| Formula | Space group | Case | Method | Remark | Ionization potential [eV] |
|---|---|---|---|---|---|
| trigonal Re2ZnO8 | P-3m1 | two-dimensional crystal, 1 monolayer | HSE06+D3(BJ) | - | 9.98 |
| monoclinic GaInSe3 (010) | Cc | slab thickness = 11.9 Å | SOGGA | - | 5.73 |
| tetragonal GeSi3 (100) | P-4m2 | d_slab = 5.8 Å, hydrogen termination | HSEsol | - | 5.16 |
| rhombohedral Ba4SSe3 (11-20) | R-3m | slab thickness = 4.6 Å | r2SCAN meta-GGA | - | 4.35 |
| monoclinic Lu2Si2O7 (010) | P2_1/c | slab thickness = 10.6 Å | HISS | - | 8.46 |
| trigonal Zr2HfS6 (11-20) | P-3m1 | slab thickness = 7.0 Å | r2SCAN meta-GGA | - | 6.07 |
| orthorhombic ZnCd2S3 (100) | Pmn2_1 | slab thickness = 8.0 Å | GGA-PBEsol | - | 6.05 |
| rhombohedral In5NAs3Sb (11-20) | R3m | slab thickness = 6.3 Å | r2SCAN meta-GGA | - | 5.06 |
| cubic Mg2Si (311) | Fm-3m | slab thickness = 17.2 Å | DFT-LDA | - | 3.55 |
| orthorhombic Zn2MnN3 (100) | Cmc2_1 | slab thickness = 9.4 Å | HSE06 hybrid DFT | not the ground state; doubtful: this k-mesh is coarse for a metal | 5.34 |
| CsYCdBr6 | P312 | (11-20) surface, 10.7 Å film | GGA-PBEsol | - | 6.81 |
| MnCoO4 | C2/m | sheet, 1 layer | HSE06+D3(BJ) | doubtful: this k-mesh is coarse for a metal | 9.56 |